Computed values

Task: estimate the r²SCAN result for a phosphorus-on-silicon substitution (site 1 of 2) in Sn3Ge2Si [Pmm2, #25] (1-in-4 replacement).
Answer: substitution energy 0.16 eV

Task: estimate the r²SCAN result for a sulfur-on-oxygen substitution (site 2 of 2) in Y3ScO6 [R-3, #148] (1-in-24 replacement).
Answer: substitution energy 3.24 eV

Q: What does r²SCAN give for a zirconium-on-scandium substitution in Sc2NiAl8 [P4/mmm, #123] (1-in-8 replacement)?
A: The substitution energy is -0.10 eV.

Task: estimate the PBEsol result for Na substituting for Ta in double perovskite Sr2AlTaO6 [Fm-3m] (1 in 4).
Answer: substitution energy 13.64 eV